Relaxed structures from a DFT study of these cases:
- C on Si's site with added F near the interface of SiO2 on the polar faces of 4H-SiC
- C on Si's site near the interface of SiO2 on the polar faces of 4H-SiC

They can include metastable forms and reference structures, such as a clean host or a free molecule. Learned potentials proposed many of the starting structures, and made any amorphous part.

A periodic cell (C92FH8O63Si119, charge +3), relaxed in r2SCAN:
283
Lattice="11.0972 0 0 -0.4268 11.089 0 -0.8096 0.6209 25.9901" pbc="T T T"
C 4.073 4.617 0.491
C 4.936 1.617 0.629
C 3.186 7.609 0.612
C 10.864 0.092 0.743
C 7.971 1.02 0.719
C 1.9 2.361 0.737
C 0.986 5.284 0.723
C 6.167 6.845 0.687
C 8.287 9.007 0.687
C 2.328 10.542 0.737
C 10.023 3.03 0.772
C 7.039 3.868 0.759
C 9.194 6.048 0.82
C 0.195 8.267 0.806
C 5.315 9.798 0.771
Si 2.774 5.837 1.133
Si 3.639 2.881 1.203
Si 7.044 10.3 1.243
Si 1.471 0.64 1.347
Si 6.598 2.151 1.313
Si 0.619 3.553 1.342
Si 5.747 5.112 1.265
Si 7.856 7.305 1.323
Si 4.89 8.068 1.309
Si 1.914 8.805 1.308
Si 9.991 9.484 1.343
Si 4.042 11.026 1.333
Si 8.743 4.29 1.354
Si -0.213 6.567 1.425
Si 9.646 1.34 1.464
C 3.631 2.88 3.148
C 2.773 5.822 3.109
C 1.481 0.649 3.244
C 6.597 2.126 3.214
C 0.639 3.579 3.239
C 8.735 4.327 3.249
C 5.743 5.093 3.187
C 7.876 7.299 3.226
C 4.892 8.055 3.213
C 1.922 8.796 3.214
C 10.012 9.507 3.245
C 7.044 10.287 3.186
C 4.043 11.018 3.226
C 9.615 1.362 3.312
C -0.209 6.553 3.333
Si 6.177 0.405 3.837
Si 3.198 1.162 3.833
Si 8.297 2.587 3.842
Si 5.32 3.367 3.819
Si 2.361 4.105 3.792
Si 10.45 4.776 3.814
Si 7.443 5.578 3.834
Si 4.469 6.325 3.806
Si 1.558 7.068 3.792
Si 9.555 7.815 3.836
Si 6.599 8.554 3.833
Si 3.625 9.295 3.845
Si 0.223 1.868 3.894
Si 0.633 10.014 3.854
Si 8.731 10.731 3.877
C 6.176 0.388 5.739
C 3.196 1.161 5.749
C 8.296 2.572 5.735
C 5.326 3.366 5.734
C 2.358 4.114 5.72
C 10.451 4.803 5.742
C 4.469 6.329 5.726
C 1.53 7.066 5.732
C 0.211 1.886 5.785
C 7.467 5.574 5.761
Si -0.208 6.557 5.844
C 9.583 7.8 5.776
C 6.613 8.535 5.762
C 3.618 9.287 5.752
C 0.634 10.019 5.765
C 8.738 10.723 5.771
Si 8.729 4.288 6.241
Si 1.499 0.664 6.39
Si 9.595 1.358 6.365
Si 6.576 2.103 6.359
Si 3.629 2.877 6.373
Si 0.674 3.607 6.354
Si 5.738 5.092 6.354
Si 2.789 5.818 6.369
Si 7.879 7.303 6.409
Si 4.893 8.055 6.372
Si 1.922 8.807 6.376
Si 10.035 9.528 6.388
Si 7.024 10.264 6.394
Si 4.045 11.012 6.38
C 9.592 1.332 8.244
C 6.553 2.084 8.247
C 0.649 3.662 8.242
C 8.695 4.081 8.163
C 5.759 5.12 8.243
C 1.488 0.681 8.287
C 3.627 2.89 8.28
C 2.789 5.847 8.277
C 7.857 7.423 8.34
C 4.883 8.074 8.27
C 1.927 8.812 8.274
C 10.03 9.498 8.281
C 7.014 10.299 8.288
C 4.037 11.015 8.282
F 0.194 6.695 8.415
C 8.951 5.335 8.536
Si 6.91 3.779 8.846
Si 7.866 0.918 8.93
Si 1.941 2.402 8.938
Si 10.116 2.989 8.858
Si 4.066 4.604 8.932
Si 6.133 6.856 8.931
Si 3.206 7.583 8.943
Si 5.311 9.795 8.941
Si 2.355 10.551 8.93
Si -0.638 11.257 8.925
Si 4.872 1.633 8.95
Si 1.208 5.256 8.991
Si 0.28 8.477 8.986
Si 8.29 9.125 8.951
C 8.735 6.463 9.109
C 9.092 6.228 10.595
C 10.046 3.117 10.692
C 6.975 3.868 10.676
C 7.875 0.949 10.832
C 1.906 2.435 10.833
C 4.032 4.631 10.831
C 1.038 5.369 10.819
C 6.141 6.858 10.81
C 3.185 7.593 10.837
C 0.2 8.342 10.799
C 8.29 9.091 10.828
C 5.307 9.807 10.84
C 2.33 10.55 10.811
C -0.667 11.299 10.805
C 4.877 1.671 10.873
Si 8.716 4.388 11.079
Si 1.475 0.699 11.435
Si 5.763 5.116 11.416
Si -0.276 6.615 11.377
Si 10.001 9.588 11.441
Si 9.578 1.447 11.477
Si 6.6 2.183 11.474
Si 3.602 2.921 11.529
Si 0.596 3.634 11.483
Si 2.774 5.874 11.492
Si 7.823 7.37 11.452
Si 4.889 8.094 11.505
Si 1.914 8.836 11.461
Si 7.008 10.319 11.48
Si 4.023 11.024 11.511
C 8.744 4.404 12.799
C 1.475 0.709 13.278
C 5.812 5.108 13.281
C -0.303 6.574 13.266
C 7.889 7.309 13.313
C 1.873 8.829 13.315
C 10.015 9.595 13.288
C 9.582 1.488 13.436
C 6.619 2.212 13.389
C 0.559 3.658 13.41
C 2.776 5.887 13.376
C 4.912 8.087 13.431
C 7.014 10.316 13.355
C 4.016 11.01 13.419
C 3.58 2.949 13.476
Si 10.193 4.832 13.848
Si 7.629 5.472 13.811
Si 8.355 2.923 13.873
Si 1.408 7.103 13.908
Si 9.588 7.855 13.872
Si 0.616 10.082 13.92
Si 6.163 0.464 13.999
Si 3.161 1.176 13.993
Si 0.226 1.904 14.018
Si 5.346 3.442 13.993
Si 4.554 6.328 13.957
Si 6.65 8.569 14.01
Si 8.722 10.814 13.966
Si 2.242 4.223 14.071
Si 3.551 9.248 14.074
C 8.718 4.442 15.132
H 1.202 7.152 15.35
O 9.539 7.976 15.494
O 6.044 0.473 15.6
O 2.953 1.056 15.614
O 5.52 3.656 15.611
O 4.801 6.186 15.57
O 6.994 8.595 15.626
O 0.663 10.252 15.554
O 8.739 10.548 15.586
O 0.436 1.7 15.665
O 1.968 4.506 15.67
O 3.308 8.963 15.671
H 8.697 4.467 16.218
Si 8.494 9.039 16.175
Si 1.528 0.581 16.262
Si 5.182 4.937 16.558
Si 2.38 5.153 17.123
O 2.424 6.769 17.081
Si 3.069 8.262 17.145
Si 6.224 0.766 17.177
H 10.425 1.845 17.159
O 7.454 1.8 17.315
O 3.861 4.584 17.409
O 6.27 5.307 17.678
O 8.77 8.983 17.731
O 4.886 1.464 17.773
O 4.54 8.187 17.788
O 1.647 0.443 17.852
O 6.088 10.408 17.854
O 10.013 1.546 17.978
O 2.08 9.13 18.08
O 1.484 4.592 18.34
Si 8.6 2.175 18.4
O 8.719 3.799 18.51
Si 5.578 9.077 18.642
O 8.954 6.502 18.701
Si 8.392 8.002 18.965
O 6.779 8.077 19.046
Si 1.469 10.345 18.968
Si 4.555 2.231 19.172
O 2.991 2.616 19.279
Si 5.888 5.059 19.284
O 5.491 3.501 19.42
Si 8.709 5.097 19.488
Si 1.876 3.707 19.664
O 0.049 10.034 19.655
O 8.141 1.468 19.783
H 4.832 5.951 19.752
O 4.843 9.576 19.972
O 0.526 2.997 20.209
O 7.239 5.25 20.152
O 2.495 10.684 20.192
O 4.96 1.183 20.325
O 9.037 8.604 20.303
O 9.813 4.886 20.64
Si 4.051 10.777 20.681
Si 10.084 9.714 20.829
O 2.432 4.661 20.882
Si 8.664 1.185 21.28
Si -0.52 3.615 21.297
O 9.254 11.011 21.326
O 9.506 2.5 21.737
O 1.06 6.719 21.753
O -0.229 9.051 22.088
O 7.356 0.935 22.226
Si 1.646 5.262 22.169
O 4.521 10.655 22.231
O 0.402 4.24 22.505
Si 0.196 7.656 22.746
Si 5.63 11.508 23.06
O 9.972 6.808 23.207
O 2.531 5.522 23.509
O 5.235 1.547 23.85
O 8.83 4.466 24.11
O 1.137 7.921 24.055
O 4.115 3.689 24.211
O 9.786 2.024 24.309
O 5.1 5.967 24.309
O 3.951 8.163 24.257
O 6.703 8.216 24.274
O 2.421 10.109 24.327
O 8.723 10.353 24.326
O 6.166 10.629 24.305
O 0.011 11.21 24.319
O 2.617 1.581 24.356
Si 9.607 5.877 24.458
Si 3.688 5.167 24.576
Si 4.076 2.192 24.724
Si 2.455 8.549 24.737
Si 5.336 7.495 24.794
Si 7.328 9.65 24.809
Si 1.512 11.304 24.872
Si 9.644 11.61 24.854
Si 8.807 3.109 25.02
O 7.462 2.119 25.317
O -0.082 5.644 25.29
O 8.596 6.779 25.374
H 1.013 2.989 25.63
H 6.256 4.48 25.653
H -0.636 8.816 25.7
H 4.476 10.428 25.667

A periodic cell (C92FH8O63Si119, charge +3), relaxed in r2SCAN:
283
Lattice="11.0972 0 0 -0.4268 11.089 0 -0.8096 0.6209 25.9901" pbc="T T T"
C 4.055 4.606 0.481
C 4.923 1.608 0.632
C 3.169 7.599 0.609
C 10.846 0.083 0.748
C 7.956 1.012 0.719
C 1.882 2.35 0.734
C 0.968 5.273 0.703
C 6.153 6.837 0.685
C 8.272 9 0.687
C 2.315 10.534 0.737
C 10.008 3.019 0.766
C 7.022 3.857 0.751
C 9.178 6.038 0.797
C 0.179 8.262 0.793
C 5.299 9.79 0.771
Si 2.754 5.825 1.124
Si 3.621 2.871 1.199
Si 7.029 10.293 1.241
Si 1.455 0.63 1.348
Si 6.585 2.143 1.317
Si 0.602 3.545 1.338
Si 8.728 4.282 1.342
Si 5.728 5.1 1.251
Si 7.847 7.296 1.316
Si 4.873 8.059 1.304
Si 1.896 8.796 1.306
Si 9.976 9.473 1.348
Si 4.027 11.017 1.336
Si -0.229 6.556 1.402
Si 9.629 1.334 1.467
C 3.611 2.867 3.145
C 2.752 5.81 3.096
C 1.463 0.636 3.245
C 6.585 2.118 3.221
C 0.618 3.57 3.233
C 8.721 4.322 3.231
C 5.718 5.079 3.168
C 7.871 7.292 3.223
C 4.873 8.046 3.209
C 1.902 8.783 3.209
C 7.028 10.282 3.187
C 4.027 11.006 3.233
C 9.594 1.358 3.318
C -0.222 6.538 3.285
C 9.994 9.493 3.254
Si 6.161 0.397 3.841
Si 3.178 1.149 3.833
Si 5.299 3.354 3.81
Si 2.338 4.094 3.782
Si 10.434 4.784 3.815
Si 7.419 5.562 3.794
Si 4.446 6.313 3.786
Si 1.522 7.05 3.783
Si 9.575 7.781 3.841
Si 6.584 8.546 3.81
Si 3.599 9.28 3.847
Si 0.205 1.86 3.89
Si 8.286 2.598 3.853
Si 0.616 9.998 3.855
Si 8.717 10.725 3.881
C 5.3 3.35 5.728
C 2.337 4.096 5.715
C 10.425 4.788 5.725
C 7.414 5.567 5.7
C 4.448 6.318 5.708
C 1.517 7.043 5.697
C 6.588 8.534 5.746
C 6.16 0.383 5.752
C 3.173 1.142 5.752
C 0.193 1.867 5.782
C 8.282 2.608 5.76
C 9.595 7.765 5.799
C 3.587 9.27 5.766
C 0.611 9.999 5.77
C 8.718 10.729 5.782
Si -0.183 6.508 6.062
Si 0.647 3.584 6.344
Si 8.685 4.345 6.28
Si 5.702 5.078 6.327
Si 2.775 5.804 6.348
Si 7.85 7.275 6.28
Si 1.475 0.641 6.389
Si 9.571 1.382 6.372
Si 6.567 2.107 6.358
Si 3.604 2.858 6.369
Si 4.867 8.038 6.362
Si 1.879 8.768 6.384
Si 10.01 9.523 6.393
Si 7.009 10.254 6.393
Si 4.022 10.996 6.383
F 0.196 6.261 7.88
C 6.572 2.108 8.25
C 0.643 3.608 8.243
C 8.676 4.524 8.209
C 5.691 5.087 8.224
C 7.833 7.135 8.231
C 1.457 0.646 8.291
C 9.549 1.447 8.255
C 3.599 2.859 8.28
C 2.79 5.816 8.271
C 4.86 8.048 8.27
C 1.805 8.713 8.302
C 9.965 9.559 8.29
C 7.006 10.233 8.293
C 4.007 10.985 8.289
C 8.719 5.961 8.5
Si 6.921 3.847 8.829
Si -0.264 0.225 8.927
Si 7.865 0.909 8.927
Si 4.862 1.627 8.948
Si 1.912 2.36 8.935
Si 10.033 3.168 8.863
Si 4.038 4.566 8.928
Si 1.221 5.193 8.943
Si 6.074 6.784 8.911
Si 3.162 7.55 8.945
Si 8.294 9.023 8.945
Si 5.291 9.769 8.939
Si 2.297 10.497 8.937
Si 0.078 8.418 9.073
C 9.517 6.685 9.382
C 10.044 3.138 10.709
C 6.99 3.873 10.668
C 9.233 6.235 10.717
C 7.874 0.944 10.831
C 1.901 2.43 10.836
C 4.043 4.621 10.831
C 1.048 5.385 10.803
C 6.183 6.843 10.797
C 3.196 7.586 10.843
C 8.29 9.076 10.826
C 5.306 9.799 10.84
C 2.325 10.545 10.818
C -0.679 11.307 10.813
C 4.877 1.667 10.871
C 0.205 8.356 10.892
Si 8.728 4.394 11.092
Si 1.469 0.697 11.44
Si 5.776 5.105 11.416
Si 9.575 1.457 11.478
Si 6.602 2.181 11.465
Si 3.601 2.913 11.53
Si 0.597 3.638 11.481
Si 2.79 5.869 11.489
Si -0.184 6.63 11.525
Si 7.857 7.378 11.476
Si 4.905 8.089 11.503
Si 1.929 8.841 11.483
Si 9.995 9.6 11.472
Si 7.006 10.315 11.474
Si 4.022 11.02 11.508
C 8.752 4.416 12.816
C 1.478 0.706 13.284
C 5.823 5.106 13.281
C 7.908 7.306 13.333
C 1.89 8.83 13.339
C 10.013 9.601 13.317
C 9.584 1.494 13.441
C 6.625 2.213 13.383
C 0.567 3.659 13.413
C 2.79 5.884 13.379
C -0.259 6.569 13.379
C 4.927 8.082 13.431
C 7.021 10.314 13.353
C 4.023 11.01 13.419
C 3.585 2.946 13.479
Si 7.636 5.469 13.829
Si 8.357 2.923 13.877
Si 10.201 4.821 13.885
Si 9.604 7.86 13.916
Si 0.625 10.084 13.934
Si 6.169 0.465 13.997
Si 3.166 1.174 13.997
Si 0.231 1.904 14.021
Si 5.352 3.439 13.991
Si 4.566 6.324 13.958
Si 1.457 7.111 13.968
Si 6.659 8.571 14.017
Si 8.72 10.822 13.981
Si 2.249 4.222 14.076
Si 3.569 9.251 14.086
C 8.717 4.426 15.15
H 1.298 7.186 15.41
O 9.535 7.994 15.532
O 6.05 0.474 15.599
O 2.958 1.055 15.618
O 5.531 3.652 15.608
O 4.807 6.179 15.571
O 6.991 8.603 15.633
O 0.668 10.254 15.567
O 8.723 10.566 15.602
O 0.443 1.704 15.668
O 1.967 4.522 15.671
O 3.338 8.961 15.684
H 8.689 4.44 16.237
Si 8.482 9.059 16.198
Si 1.533 0.585 16.271
Si 5.188 4.929 16.559
Si 2.387 5.149 17.132
O 2.447 6.766 17.115
Si 6.227 0.765 17.178
H 10.429 1.849 17.169
Si 3.085 8.264 17.161
O 7.455 1.801 17.315
O 3.866 4.565 17.402
O 6.271 5.305 17.68
O 4.888 1.46 17.775
O 4.553 8.185 17.804
O 8.758 9.001 17.754
O 1.649 0.448 17.861
O 6.094 10.407 17.857
O 10.011 1.539 17.982
O 2.089 9.137 18.08
O 1.485 4.582 18.339
Si 8.599 2.174 18.404
O 8.722 3.798 18.506
O 8.953 6.503 18.7
Si 5.587 9.081 18.656
Si 8.394 8.002 18.979
Si 1.471 10.346 18.974
O 6.782 8.078 19.067
Si 4.557 2.229 19.174
O 2.992 2.612 19.28
Si 5.89 5.056 19.287
O 5.492 3.5 19.42
Si 8.712 5.096 19.486
Si 1.875 3.701 19.667
O 0.052 10.027 19.658
O 8.136 1.47 19.785
H 4.834 5.949 19.753
O 4.847 9.583 19.982
O 0.525 2.989 20.208
O 7.243 5.247 20.152
O 2.495 10.685 20.198
O 4.961 1.184 20.329
O 9.047 8.592 20.316
O 9.818 4.882 20.634
Si 4.05 10.78 20.691
Si 10.087 9.711 20.836
O 2.429 4.66 20.879
Si 8.66 1.182 21.283
Si -0.52 3.61 21.296
O 9.251 11.009 21.321
O 9.504 2.498 21.735
O 1.05 6.716 21.746
O -0.228 9.052 22.096
O 7.352 0.931 22.228
Si 1.641 5.262 22.165
O 4.515 10.658 22.24
O 0.401 4.235 22.502
Si 0.186 7.647 22.746
Si 5.626 11.51 23.067
O 9.959 6.796 23.191
O 2.526 5.526 23.501
O 5.231 1.553 23.851
O 8.816 4.448 24.096
O 1.122 7.904 24.057
O 4.089 3.68 24.205
O 9.769 2.01 24.305
O 5.089 5.958 24.308
O 3.935 8.152 24.255
O 6.685 8.214 24.27
O 2.402 10.097 24.324
O 8.712 10.342 24.324
O 6.157 10.63 24.311
O -0.002 11.204 24.322
O 2.61 1.566 24.353
Si 9.59 5.862 24.442
Si 3.674 5.16 24.573
Si 4.065 2.184 24.726
Si 2.44 8.538 24.737
Si 5.322 7.487 24.792
Si 7.315 9.644 24.811
Si 1.5 11.294 24.873
Si 9.63 11.598 24.858
Si 8.793 3.097 25.016
O 7.448 2.107 25.317
O -0.1 5.625 25.271
O 8.569 6.762 25.348
H 0.995 2.975 25.628
H 6.238 4.459 25.645
H -0.654 8.832 25.687
H 4.46 10.424 25.667

A periodic cell (C92FH8O63Si119, charge +3), relaxed in r2SCAN:
283
Lattice="11.0972 0 0 -0.4268 11.089 0 -0.8096 0.6209 25.9901" pbc="T T T"
C 4.068 4.654 0.491
C 4.936 1.657 0.636
C 3.173 7.647 0.604
C 10.854 0.138 0.748
C 7.963 1.065 0.723
C 1.892 2.405 0.746
C 0.977 5.322 0.725
C 6.159 6.885 0.683
C 8.28 9.048 0.689
C 2.321 10.584 0.738
C 10.014 3.072 0.78
C 7.035 3.911 0.767
C 9.187 6.089 0.821
C 0.186 8.308 0.804
C 5.304 9.839 0.766
Si 2.766 5.874 1.131
Si 3.634 2.921 1.207
Si 7.035 10.347 1.233
Si 6.596 2.196 1.329
Si 5.741 5.153 1.267
Si 7.848 7.346 1.32
Si 4.876 8.108 1.296
Si 1.905 8.845 1.303
Si 9.983 9.529 1.339
Si 4.035 11.068 1.335
Si 1.463 0.683 1.35
Si 0.609 3.595 1.355
Si 8.737 4.333 1.365
Si -0.22 6.606 1.426
Si 9.636 1.387 1.477
C 2.764 5.861 3.109
C 1.473 0.693 3.246
C 6.599 2.179 3.232
C 3.625 2.922 3.153
C 5.737 5.135 3.19
C 7.863 7.344 3.224
C 4.872 8.096 3.196
C 1.911 8.837 3.209
C 10.003 9.558 3.238
C 7.034 10.343 3.171
C 4.037 11.063 3.226
C 9.603 1.415 3.328
C 0.627 3.624 3.254
C 8.731 4.376 3.257
C -0.217 6.593 3.334
Si 6.17 0.458 3.838
Si 3.19 1.204 3.836
Si 5.314 3.41 3.827
Si 2.352 4.144 3.799
Si 10.436 4.819 3.843
Si 7.439 5.613 3.838
Si 4.46 6.365 3.801
Si 1.55 7.109 3.791
Si 9.553 7.863 3.814
Si 6.573 8.614 3.79
Si 3.612 9.34 3.837
Si 0.626 10.057 3.849
Si 0.215 1.91 3.906
Si 8.297 2.653 3.888
Si 8.721 10.782 3.875
C 6.171 0.45 5.742
C 5.323 3.408 5.741
C 2.352 4.145 5.728
C 4.458 6.367 5.722
C 1.522 7.105 5.731
C 9.57 7.854 5.746
C 6.561 8.617 5.701
C 3.601 9.333 5.744
C 3.19 1.198 5.751
C 0.207 1.923 5.795
C 8.308 2.668 5.794
C 10.445 4.853 5.778
C 7.457 5.631 5.765
Si -0.218 6.603 5.848
C 0.625 10.057 5.758
C 8.727 10.777 5.771
Si 7.83 7.394 6.241
Si 1.494 0.697 6.392
Si 9.589 1.415 6.385
Si 6.587 2.163 6.377
Si 3.628 2.909 6.379
Si 0.667 3.641 6.375
Si 8.734 4.388 6.415
Si 5.733 5.132 6.356
Si 2.78 5.848 6.37
Si 4.863 8.096 6.353
Si 1.91 8.842 6.371
Si 10.026 9.574 6.371
Si 7.009 10.322 6.378
Si 4.041 11.054 6.378
C 5.766 5.135 8.245
C 7.681 7.561 8.159
C 1.491 0.686 8.29
C 9.597 1.366 8.261
C 6.583 2.14 8.263
C 3.634 2.898 8.287
C 0.655 3.658 8.264
C 8.786 4.275 8.341
C 2.797 5.851 8.277
C 4.837 8.104 8.253
C 1.91 8.822 8.27
C 10.028 9.507 8.262
C 6.998 10.34 8.276
C 4.04 11.04 8.281
F 0.203 6.677 8.409
C 8.562 6.638 8.533
Si 7.875 0.949 8.936
Si 1.947 2.401 8.947
Si 10.09 3.04 8.9
Si 6.987 3.836 8.877
Si 4.08 4.602 8.936
Si 6.054 6.869 8.9
Si 3.184 7.588 8.936
Si 8.294 9.192 8.914
Si 5.301 9.81 8.933
Si 2.355 10.554 8.928
Si -0.636 11.274 8.926
Si 4.894 1.657 8.957
Si 1.233 5.234 9.001
Si 0.267 8.455 8.974
C 9.011 5.583 9.087
C 9.182 5.969 10.593
C 10.082 3.046 10.746
C 6.983 3.817 10.716
C 7.892 0.91 10.84
C 1.928 2.393 10.844
C 4.059 4.597 10.836
C 1.094 5.309 10.829
C 6.17 6.819 10.77
C 3.204 7.558 10.83
C 0.197 8.264 10.786
C 8.308 9.028 10.775
C 5.318 9.776 10.829
C 2.337 10.507 10.808
C -0.651 11.246 10.807
C 4.888 1.635 10.881
Si 8.727 4.242 11.162
Si 1.489 0.657 11.438
Si 5.786 5.077 11.421
Si -0.236 6.506 11.375
Si 7.888 7.263 11.357
Si 10.017 9.528 11.422
Si 9.602 1.385 11.499
Si 6.606 2.134 11.494
Si 3.62 2.886 11.536
Si 0.625 3.581 11.508
Si 2.806 5.835 11.497
Si 4.914 8.058 11.489
Si 1.92 8.787 11.453
Si 7.024 10.267 11.462
Si 4.031 10.985 11.507
C 8.755 4.312 12.867
C 7.926 7.241 13.243
C 1.49 0.66 13.281
C 5.831 5.068 13.288
C -0.28 6.506 13.261
C 1.885 8.778 13.308
C 10.03 9.536 13.271
C 7.035 10.259 13.335
C 6.631 2.156 13.413
C 0.582 3.607 13.433
C 2.799 5.842 13.381
C 4.933 8.037 13.411
C 4.03 10.96 13.414
C 9.599 1.427 13.461
C 3.598 2.905 13.483
Si 7.648 5.42 13.824
Si 9.609 7.791 13.842
Si 8.366 2.851 13.934
Si 10.213 4.771 13.884
Si 1.425 7.051 13.906
Si 0.63 10.031 13.914
Si 6.178 0.403 13.999
Si 3.178 1.127 13.992
Si 0.243 1.851 14.031
Si 5.362 3.398 14.001
Si 4.572 6.286 13.959
Si 6.681 8.502 13.963
Si 8.74 10.75 13.961
Si 2.264 4.176 14.083
Si 3.569 9.197 14.063
C 8.737 4.407 15.181
H 1.214 7.109 15.347
O 9.554 7.902 15.466
O 0.676 10.202 15.549
O 6.063 0.393 15.602
O 2.973 1.001 15.612
O 5.532 3.623 15.618
O 4.817 6.154 15.574
O 7.017 8.506 15.58
O 8.749 10.472 15.576
O 0.456 1.65 15.675
O 1.993 4.465 15.68
O 3.328 8.91 15.66
Si 8.506 8.959 16.15
Si 1.548 0.529 16.261
H 8.717 4.456 16.267
Si 5.2 4.907 16.563
Si 2.398 5.116 17.131
O 2.437 6.732 17.083
Si 3.085 8.224 17.142
Si 6.239 0.715 17.174
H 10.451 1.791 17.178
O 7.472 1.75 17.298
O 3.882 4.555 17.42
O 6.289 5.276 17.682
O 8.772 8.913 17.707
O 4.903 1.427 17.759
O 4.552 8.153 17.792
O 6.102 10.366 17.872
O 1.242 11.495 17.85
O 10.023 1.495 17.99
O 2.094 9.095 18.071
O 1.5 4.555 18.346
Si 8.608 2.134 18.392
O 8.733 3.757 18.497
O 8.966 6.453 18.695
Si 5.591 9.034 18.656
Si 8.403 7.951 18.957
Si 1.484 10.307 18.964
O 6.79 8.031 19.054
Si 4.574 2.191 19.161
O 3.013 2.586 19.285
Si 5.906 5.016 19.286
O 5.514 3.457 19.412
Si 8.725 5.05 19.482
O 0.058 10.007 19.641
Si 1.896 3.675 19.672
O 8.132 1.448 19.779
H 4.851 5.905 19.762
O 4.858 9.526 19.992
O 0.551 2.957 20.219
O 7.258 5.202 20.154
O 2.509 10.641 20.19
O 4.98 1.135 20.307
O 9.059 8.563 20.285
O 9.833 4.843 20.63
Si 4.064 10.738 20.683
Si 10.088 9.689 20.811
O 2.441 4.641 20.886
Si 8.662 1.16 21.272
Si -0.502 3.578 21.297
O 9.239 10.975 21.301
O 9.523 2.462 21.732
O 1.056 6.701 21.748
O -0.218 9.047 22.076
O 7.354 0.926 22.222
Si 1.647 5.246 22.168
O 4.523 10.644 22.238
O 0.41 4.217 22.506
Si 0.204 7.653 22.737
Si 5.622 11.518 23.058
O 9.972 6.821 23.202
O 2.527 5.52 23.509
O 5.222 1.565 23.832
O 1.146 7.929 24.041
O 8.813 4.503 24.114
O 4.145 3.722 24.223
O 9.769 2.069 24.315
O 5.092 6.01 24.305
O 3.948 8.21 24.256
O 6.701 8.253 24.273
O 2.396 10.143 24.321
O 8.718 10.397 24.33
O 6.159 10.665 24.32
O 0.002 11.264 24.32
O 2.618 1.623 24.363
Si 9.598 5.908 24.462
Si 3.69 5.195 24.578
Si 4.084 2.223 24.727
Si 2.447 8.584 24.73
Si 5.331 7.536 24.791
Si 7.325 9.687 24.813
Si 1.504 11.348 24.873
Si 9.635 11.656 24.859
Si 8.792 3.151 25.029
O 7.443 2.17 25.323
O -0.092 5.674 25.294
O 8.593 6.819 25.374
H 1.001 3.038 25.639
H 6.254 4.518 25.661
H -0.649 8.854 25.699
H 4.461 10.472 25.662
